Computed values

r2SCAN+rVV10 predicts that In adatom on free-standing 1H-phase MoS2 monolayer under 6% biaxial tension with a top-face and a bottom-face S vacancy placed as close as possible (adsorption geometry, 79-atom sheet under periodic boundary conditions) has a HOMO level, with the atom-side vacuum level as zero of -5.69 eV and a LUMO energy relative to the vacuum level on the atom's side of -5.52 eV.